Calculated properties

Within harmonic transition-state theory on r²SCAN+rVV10//rev-vdW-DF2, the reaction CH3C(CH)CH3* → CH3C(C)CH3* + H* on Al-terminated γ-TiAl(110) (remark: the same calculation in rev-vdW-DF2 missed its lab check on barriers; the slab's lower magnetic state isn't used) is found to have a log10 of the forward rate constant in s⁻¹ (200 °C) of 10.6, a log10 of the forward rate constant in s⁻¹ (300 °C) of 11.1, a log10 of the forward rate constant in s⁻¹ (400 °C) of 11.5 and a log10 of the backward rate constant in s⁻¹ (300 °C, per site at unit coverages) of 5.3. Within transition-state theory on r²SCAN+rVV10, the reaction thiophene → C4H4S* (with its ring open) on bare Mo(110) (1.12 nm² cell, gas at 10 Pa) (remark: this method missed its lab check on sticking probabilities; the saddle may be that of another motion) is found to have a log10 of the net rate per site in s⁻¹, ignoring competing reactions (150 °C) of 4.4, a log10 of the net rate per site in s⁻¹, ignoring competing reactions (250 °C) of 4.4, a log10 of the net rate per site in s⁻¹, ignoring competing reactions (350 °C) of 4.4 and a log10 of the net rate per site in s⁻¹, ignoring competing reactions (450 °C) of 4.3. The reaction AlCl3(g) + H* → AlCl2* + HCl(g) (exchange with a surface group; the molecule's Cl atom bonds to the surface group's H atom, and the rest of the molecule stays on the surface) at a surface N adatom on H-covered AlN(0001) with a 2×2 N-adatom reconstruction (lateral cell area of 1.00 nm²) was studied in rev-vdW-DF2//r²SCAN+rVV10 (remark: not checked against measurements; no saddle was found), where its activation barrier (from the adsorbed state) equals 1.89 eV. CoSi2 (Fm-3m) (fluorite lattice, pulled along [100], free to deform laterally and in shear) was studied in r2SCAN (remark: run without spin, though a magnetic state lies lower at the highest stress; past the first instability in r2SCAN), where its stiffness of the softest long-wavelength acoustic wave (at 15% tensile strain) equals 10.1 GPa, its stiffness of the softest long-wavelength acoustic wave (at 17.5% tensile strain) equals 4.8 GPa, its stiffness of the softest long-wavelength acoustic wave (at 20% tensile strain) equals 6.0 GPa, its stiffness of the softest long-wavelength acoustic wave (at 30% tensile strain) equals 50.4 GPa and its stiffness of the softest long-wavelength acoustic wave (at 47.5% tensile strain) equals 11.7 GPa.